DFT results

With DFT-PBEsol, we obtain for Pb2NiWO6 [Fm-3m] (remark: doubtful) a CBM effective mass of 0.69 m0. Calculations on Sn$_{3}$GeSi$_{2}$N$_{8}$ [No. 6] with DFT (r2SCAN) yield a CBM effective mass of 0.26 m0. With DFT (LDA), we obtain for ZrGeO4 [Pmmn] a CBM effective mass of 0.29 m0. Calculations on In$_{5}$Ga$_{3}$S$_{8}$ [No. 5] with AM05 yield a CBM effective mass of 0.32 m0. Calculations on Zn$_{8}$S$_{5}$Se$_{3}$ [No. 156] (+2% uniaxial strain along [1-100], other dimensions held) with DFT-PBEsol yield a CBM effective mass of 0.14 m0. Calculations on GaAl2InO6 [R3] with DFT (r2SCAN) yield a CBM effective mass of 0.32 m0. Calculations on BaFe$_{2}$HfO$_{6}$ [No. 146] (-2% biaxial strain in the (10-10) plane) with DFT-PBE (remark: doubtful) yield a CBM effective mass of 6.36 m0. With DFT-PBEsol, we obtain for BST50 [No. 123] a CBM effective mass of 0.55 m0. With DFT-PBEsol, we obtain for In$_{2}$GaAlAs$_{4}$ [No. 25] (remark: doubtful: the gap is so narrow that the bands may be inverted) a CBM effective mass of 0.02 m0. With DFT-PBEsol, we obtain for Mn$_{2}$SeTe [No. 21] a CBM effective mass of 1.06 m0. With PBE+SOC, we obtain for rutile germanium dioxide [No. 136] (at 9 GPa) a CBM effective mass of 0.26 m0. With LAK, we obtain for Al$_{4}$HfTiO$_{10}$ [No. 38] (-1.2% biaxial strain in the (001) plane) a CBM effective mass of 4.51 m0.